DFT results

K2TaNbO6 (R3m, rhombohedral)
functional: PBE
lattice constant a: 5.715 Å
lattice constant c: 14.04 Å
density: 5.621 g/cm³
mean distance to the nearest neighbour: 2.099 Å
shortest distance from O to its first shell of neighbours: 1.923 Å
longest distance from O to its first shell of neighbours: 2.127 Å

Nb3Mo3PtAl (Pmm2, orthorhombic)
functional: PET-OMat-S (machine-learned potential)
volume: 17 Å³ per atom